DFT results

Calculations on substitutional germanium paired with substitutional zinc (Ge_Si–Zn_Si) in Si-I (charge -1, spin 1/2, about Cs symmetry, nucleus: Si with 4 Si at 2.35 to 2.36 Å, 5.95 Å from the atom with the most spin, mean of 2 alike) with DD-PBE0 on HSE06 geometries (remark: sensitive to the k-mesh) yield a spin density integrated over the atom's Voronoi cell of 0.028 electrons. With LAK on r2SCAN geometries, we obtain for an O atom (bonded to 1 In, 1 Ga and 2 Zn; 3.88 Å from the defect) at an O vacancy holding two H (charge 0; as two H on metals; the missing O was bonded to 3 In; nearest metals In at 2.0 Å, In at 2.2 Å, In at 2.3 Å, Ga at 3.0 Å and Zn at 3.1 Å) in amorphous phase of In-Ga-Zn-O with 4:2:3 cation stoichiometry (remark: such values missed their lab check; a learned potential made the glass) a ¹⁷O NMR quadrupolar coupling parameter C_Q of 3.68 MHz. With transition-state theory on optB88-vdW//r2SCAN+rVV10, we obtain for tetrakis(ethylmethylamido)hafnium adsorbed on a full inhibitor layer of acetic acid (bound by AcOH + NH2* → C2H3O2* + NH3; 4.3 per nm²), less one molecule per cell, on amorphous Si3N4 with 4.3×10¹⁴ cm⁻² NH2 and 4.3×10¹⁴ cm⁻² NH (1.16 nm² cell) (remark: not checked against measurements; crowded by its periodic images; one patch of a glass that a learned potential made; the slab has a lower form; with estimated vibrations) an activation energy of non-dissociative desorption at 250 °C (Arrhenius) of 1.39 eV, a log10 of the rate coefficient for molecular desorption in s⁻¹ at 150 °C of 5.7, a log10 of the rate coefficient for molecular desorption in s⁻¹ at 250 °C of 8.9 and a log10 of the rate coefficient for molecular desorption in s⁻¹ at 350 °C of 11.0. With PBEsol (partly with r2SCAN force constants) + T-matrix and Boltzmann transport, we obtain for a substitutional antimony impurity at the indium site (Sb_In) in ZnInGaO4 in R3m (ordered model, charge +2, no free-carrier scattering, 1e20 defects/cm³, averaged over directions) (remark: the same calculation in r2SCAN missed its lab check on dopants that give free carriers; the defect's scattering is probably a little low; the real, disordered material conducts heat much less well) a lattice contribution to the thermal conductivity at 200 K of 35.3 W m-1 K-1, a lattice contribution to the thermal conductivity at 400 K of 15.1 W m-1 K-1 and a lattice contribution to the thermal conductivity at 600 K of 9.56 W m-1 K-1. With RPBE//rev-vdW-DF2, we obtain for the reaction Ru(C2H5)* + O* → Ru(CH3CH)* + OH* on Ru(10-11) (remark: this method puts whole depositions too far uphill) a Δ_rE for separately adsorbed species of 0.83 eV. With TASK, we obtain for an As dangling bond (backed by three Ga) near the interface of HfO2 on GaAs(110) (1.1 Å into the GaAs from interface 2, the lower (110) face of GaAs against HfO2) (remark: one site in one model; shallow levels aren't counted) an equilibrium trap charge state with the Fermi level at E_v of GaAs of 0.00 e and a stable defect charge state at E_F = E_C of GaAs of -1 e. With GGA-PBEsol, we obtain for Si on W's site at the 1/2⟨111⟩ screw dislocation in W in Im-3m (Burgers vector 1/2⟨111⟩, line along ⟨111⟩, one defect per 8.2 Å of line) a Si nearest-neighbour distance in bulk of 2.73 angstrom and a q_Löwdin(Si), bulk of -0.27 e. With r²SCAN, we obtain for cleavage on the (10-11) plane of SiO2 in P3121 (α-quartz structure, a corrugated cut whose sides interlock by 0.76 Å, with O outermost on both sides) (remark: the electronic state may change as the cut opens; this cut was chosen for its relaxed work, and a flat one may break fewer bonds; the indices depend on the axes' setting, which may be turned 180° about c from the usual one) a tensile stress across the cleavage plane when rigidly opened by 1.05 Å of 34.9 GPa, a tensile stress across the cleavage plane when rigidly opened by 1.4 Å of 24.4 GPa, a tensile stress across the cleavage plane when rigidly opened by 1.9 Å of 6.66 GPa, a tensile stress across the cleavage plane when rigidly opened by 2.6 Å of 1.78 GPa and a tensile stress across the cleavage plane when rigidly opened by 3.6 Å of 0.52 GPa. With r²SCAN, we obtain for a Ga atom (bonded to 5 O; to 4 O without the defect; 3.65 Å from the defect) at an O vacancy (charge +2; the missing O was bonded to 1 In and 2 Ga; nearest metals Ga at 2.0 Å, In at 2.1 Å, Ga at 2.3 Å, Zn at 2.7 Å and In at 3.4 Å) in amorphous phase of In-Ga-Zn-O with 3:1:1 cation stoichiometry (remark: not checked against measurements; a learned potential made the glass; without the cell's charged background, about 0.2 eV higher per unit of positive charge; with the core hole its sign may differ) an initial-state gallium 1s core-electron binding energy minus its mean value in the film without defects of 0.48 eV and an initial-state chemical shift of the Ga 1s XPS binding energy from the same atom's defect-free value of 0.01 eV. With r2SCAN+rVV10 on rev-vdW-DF2 geometries, we obtain for Li single atom + V_S(top) in free-standing 1H-NbS2 monolayer (remark: this method missed its lab check; noisy, as this method makes the sheet falsely magnetic) an adsorption energy at the most stable site, relative to the isolated atom (positive = bound) of 3.63 eV, a saddle-point energy for permeation relative to the free atom of -0.13 eV, a most favorable site energy, adatom on the perfect sheet as reference of 0.03 eV and a saddle-point energy for permeation through the sheet, relative to an adatom on the pristine sheet of 3.53 eV. With rev-vdW-DF2, we obtain for AlH3(N(CH3)3) adsorbed on Al-terminated γ-TiAl(110) a ΔE_ZPE upon adsorption of 0.04 eV, a net adsorbate charge (Bader partitioning of the electron density) of -1.25 e, a ΔWF on adsorption, 1.37 nm² per adsorbate of -1.29 eV and a highest adsorbate normal-mode frequency (harmonic approximation) of 3055 cm⁻¹. Calculations on the gas-phase addition MoO2Br2 + Si2H6 → MoO(SiH3O)(SiH3)Br2 with transition-state theory with Eckart tunneling on PBE0-D3(BJ)//ωB97X-D3(BJ) (remark: not checked against measurements; may be far slower at low pressure) yield a base-10 logarithm of the limiting high-pressure rate constant k_∞ in cm³ molecule⁻¹ s⁻¹ at 100 °C of -33.3, a base-10 logarithm of the limiting high-pressure rate constant k_∞ in cm³ molecule⁻¹ s⁻¹ at 200 °C of -29.4, a base-10 logarithm of the limiting high-pressure rate constant k_∞ in cm³ molecule⁻¹ s⁻¹ at 300 °C of -26.9 and a base-10 logarithm of the limiting high-pressure rate constant k_∞ in cm³ molecule⁻¹ s⁻¹ at 400 °C of -25.1.